DFT results

We ran r²SCAN on the (0001) surface of Pd6AuIn8 (R-3) (11.0 Å film) and found that its γ_surf is 0.92 J/m2.
We ran SOGGA on Bi2Sb4S2Te7 (P3m1) and found that its calculated electronic gap between occupied and empty levels is 0.165 eV.
We ran GGA-PBEsol on C2Mo2Ta (C2/m, #12) and found that its volume is 11.7 Å³/atom.
We ran r2SCAN+SOC on S incorporated on the B sublattice (S(B)) in AlB4Mo (Immm, #71) (1 in 16) (remark: doubtful: it includes the strain energy of another functional's geometry) and found that its energy of substitution is 3.75 eV.
When In6O8TaV (Pmm2, #25) is calculated with SCAN (remark: doubtful: it includes the strain energy of another functional's geometry), the heat of formation is -1.72 eV/atom.
We ran GGA-PBEsol on vanadium incorporated on the Nb sublattice (next to 12 Cr, 3 Nb and 1 W) in Cr8Nb3W (P3m1, #156) (1 in 9) and found that its N(E) within ~0.4 eV of EF is 1.217 states/eV per atom.
When AsHf2S7TiZr (P1, #1) (far pair) is calculated with rev-vdW-DF2 (remark: doubtful: it includes the strain energy of another functional's geometry), the binding energy Eb of the defect pair (negative for attraction) is -0.422 eV.
We ran vdW-DF3-opt1 on a (010)-oriented La6PtSe5 surface (C2/m, #12) (19.1 Å film) and found that its vacuum work function is 2.87 eV.
When a neutral missing Cu atom (v(Cu)) in CuH2K (I-42d, #122) (32-atom cell, from the pure elements) is calculated with WC (remark: doubtful: it includes the strain energy of another functional's geometry), the formation energy is 1.28 eV.
When a neutral missing O atom (v(O)) (next to 2 Ti and 1 Zr) in GeO8Ti2Zr (C222, #21) (72-atom cell, from the pure elements) is calculated with r²SCAN, the formation energy is 5.77 eV.
We ran r²SCAN on Au4Ba3Pd4 (I-42m, #121) and found that its a-axis length is 8.215 Å and its c-axis lattice parameter is 8.215 Å.
We ran r²SCAN on Bi incorporated on the Te sublattice (Bi(Te)) in stannite Cu2SiTe4Zn (I-42m, #121) (1 in 16) (remark: doubtful) and found that its energy of substitution is 1.28 eV.